Calculations on the etch step (*O)2SiF2 + CF2(g) → (*O)SiF2-CF2-*O (CF2 inserting into the Si-O back bond; once the site has reacted with 1 HF) on α-cristobalite SiO2(101) slab terminated with F at an areal density of 4.9 nm⁻² (A_cell = 1.63 nm²) with HSE06-D3(BJ)//r2SCAN+rVV10 with a CCSD(T) cluster correction (remark: not checked against measurements) yield a reactant adsorption energy (negative if bound) of -0.18 eV and an energy of reaction (infinitely separated reactants to product) of -0.44 eV.
With rev-vdW-DF2//r2SCAN+rVV10, we obtain for the etch step (*Si)3SiBr + HBr(g) → (*Si)2SiBr2 + *SiH (HBr breaking the Si-Si back bond) on Si(111) with a monolayer of H (one on each outermost Si atom) (A_cell = 1.15 nm²) (remark: not checked against measurements) a reactant adsorption energy (negative if bound) of -0.21 eV.